DFT results

At the PBE0-D3(BJ)//ωB97X-D3(BJ) level, the abstraction BCl3(g) + CH3(g) → BCl2(g) + CH3Cl(g) shows a ΔH of reaction at 298 K of 139.5 kJ/mol. At the PBE0-D3(BJ)//ωB97X-D3(BJ) level, the abstraction SiH4(g) + Br(g) → SiH3(g) + HBr(g) shows a ΔH of reaction at 298 K of 8.6 kJ/mol.